DFT results

Compound  Symmetry  System  Functional  Remark  Result  measured
B2 iron rhodium  No. 221  -  r2SCAN  -  net magnetization 2.21 Bohr magnetons per atom  saturation moment per atom = 1.85 μB (CsCl-type, polycrystal, 52.0 at.% Rh; high-temperature ferromagnetic phase, extrapolated to 0 K, magnetization)
cubic Ga4 Ge1 Te3  No. 221  -  r2SCAN+rVV10  -  mass density 6.52 g/cm³; formation energy with respect to competing phases 271 meV atom⁻¹; cohesive energy per atom 3.01 eV per atom; electronic DOS g(EF) 0.36 per eV per atom  -
Li2HgSnTe4  I-42m  -  r2SCAN's bands fitted to HSE06's (with spin-orbit coupling)  -  band gap used in the calculation (HSE06 with spin-orbit coupling) 0.98 eV  -
cubic Mo3 Ru1  No. 223  -  r2SCAN  -  transport spin polarisation Pt (negative for minority spin) 0.00 %; minimum plasma frequency over all directions 5.04 eV; largest principal plasma frequency 5.04 eV; electron mean free path–resistivity product λρ_0 7.9 10⁻¹⁶ Ω m²; (ρλ)_min (best transport axis) 7.9 10⁻¹⁶ Ω m²; highest ρλ among the transport axes 7.9 10⁻¹⁶ Ω m²  -
BaSn3  P63/mmc  -  r2SCAN  -  bulk modulus K 33 GPa  -
monoclinic CoP2O6 (cobalt(II) metaphosphate)  No. 15  -  HSE06, on the structure from r2SCAN+U, of the electrons alone, at long wavelengths  -  refractive index from the HSE06 hybrid functional 1.634; HSE06 birefringence 0.019  -
orthorhombic In1 Sc1 Se3  No. 36  -  Boltzmann equation in r2SCAN+rVV10  -  coherence fraction κC/(κP + κC) at 300 K from r2SCAN BTE calculations 2.56 %; ratio of κL in the most conductive direction to that in the least conductive at 300 K (Boltzmann transport, r²SCAN) 6.58; lowest directional κL at 300 K (r2SCAN, phonon BTE) 0.94 W m⁻¹ K⁻¹; ⟨Γ/ω⟩ (phonon BTE, r2SCAN, 300 K) 1.64 %; BTE-calculated mean phonon thermal conductivity κph at 300 K using the r²SCAN functional 3.93 W m⁻¹ K⁻¹  -
Ba2HoNbO6  Fm-3m  -  r2SCAN0  without LO-TO splitting  highest phonon wavenumber at q = 0 (without LO–TO splitting) 844 1/cm  -
PdAgTl  P63/mmc  -  r2SCAN+rVV10  -  shear modulus μ 20 GPa; Young's modulus 57 GPa  -
tetragonal Cs2 Sn1 Te4 Zn1  No. 121  -  r2SCAN+rVV10  -  mass density 5.31 g/cm³; formation energy with respect to competing phases -6 meV atom⁻¹; cohesive energy per atom 2.89 eV per atom  -
monoclinic Pd5 Te6  No. 12  -  r2SCAN  -  width of the energy window where the principal components of Re ε differ in sign 0.00 eV; CIELAB chroma C*ab 13; color coordinate L* 90; colour coordinate a* -2; b* (yellowness/blueness) 12; minimum plasma energy over polarizations 4.12 eV  -
La3Au3Bi4  I-43d  (111) surface  r2SCAN  -  specific surface energy 0.87 J/m²  -